WRe2S5Te in P3m1 / r2SCAN+rVV10 / energy of formation -0.48 eV/atom
GaVO4 in F-43m / AM05 / mean electronic relative permittivity 2.705 / long-wavelength refractive index (mean over directions) 1.645 / birefringence (extraordinary less ordinary index) 0.000
In2Al3N5 in R3m, at 5 GPa / r2SCAN / volume 12.1 Å³/atom
Cd4HgSe5 in I-4m2 / Stillinger-Weber (force field) / shear modulus (Hill average) 28.41 GPa / Young's modulus (Hill average) 72.34 GPa / elastic constant C11 93.90 GPa / elastic constant C12 27.62 GPa / elastic constant C13 37.91 GPa / elastic constant C33 83.59 GPa
InAl3P3Bi in P3m1, at 1.5 GPa / HSE06 / calculated band gap 0.35 eV
MgHfAg2 in Fm-3m / r2SCAN / density 9.407 g/cm³ / mean distance to the nearest neighbour 2.884 Å / lattice constant a 6.661 Å / mean distance from the Ag site to its 8 nearest neighbours 2.884 Å
AuSn2In in I4/mmm / HSE06 / calculated band gap 0.00 eV
Cd3MoN4 in Pmn2_1 / HSE06 / calculated smallest direct gap 2.509 eV
CsRhTe2 in R-3m / PBEsol / elastic Debye temperature 202.4 K
Mg4ZnSe5 in R3m, +3% uniaxial strain along [1-100] / HSE06 / calculated smallest direct gap 2.837 eV / energy relative to the unstrained cell 3.883 meV/atom / uniaxial stress, positive in tension 1.647 GPa
MgCdO2 in R-3m / SevenNet-0 (machine-learned potential) / volume 11.7 Å³/atom
FePd in I4_1/amd, +0.5% biaxial strain in the (001) plane / r2SCAN / volume 13.8 Å³/atom
ZnPbSn2P3Sb in P1, +1% biaxial strain in the (100) plane / PET-OMAD-S (machine-learned potential) / lowest optical phonon at the zone centre (negative if imaginary) 46.59 cm⁻¹
InAl3P4 in Pmm2 / r2SCAN+D3(BJ)-ATM / lowest optical phonon at the zone centre (negative if imaginary) 84.41 cm⁻¹ / mean electronic relative permittivity 7.809 / long-wavelength refractive index (mean over directions) 2.795
D019 WCo3 in P6_3/mmc, -3% biaxial strain in the (0001) plane, other dimensions held / HSE06 (remark: doubtful) / energy relative to the unstrained cell 48.95 meV/atom / mean in-plane stress, positive in tension -24.56 GPa
Sr2BiI in R-3m / r2SCAN / elastic constant C13 13.77 GPa / elastic constant C33 31.15 GPa / elastic constant C44 13.42 GPa / Poisson's ratio (Hill average) 0.249 / longitudinal speed of sound in a polycrystal 2.816 km/s / transverse speed of sound in a polycrystal 1.628 km/s